crystal & space group & case & theory & result \\
\hline
Li$_{3}$Si & Pm$\bar{3}$m, no. 221 & - & GGA-PBEsol & electronic density of states near the Fermi level (within about 0.2 eV) 0.505 states/eV per atom; mean carrier speed at the Fermi energy 6.556 10⁵ m/s; free-carrier plasma energy averaged over all directions 6.911 eV; direction-averaged ρλ 8.148 10⁻¹⁶ Ω m² \\
Ag$_{2}$CuSn & Pmn2$_{1}$, no. 31 & (001) plane strained biaxially by -3.6% & TPSS & electronic density of states near the Fermi level (within about 0.2 eV) 0.254 states/eV per atom \\
MgCu2-type SrPd$_{2}$ & - & constrained to the SrRh$_{2}$ lattice & LDA & electronic density of states near the Fermi level (within about 0.2 eV) 0.480 states/eV per atom \\
β-Sn & I41/amd & +2% biaxial strain in the (001) plane & PBEsol+SOC & electronic density of states near the Fermi level (within about 0.2 eV) 0.526 states/eV per atom; mean carrier speed at the Fermi energy 11.83 10⁵ m/s \\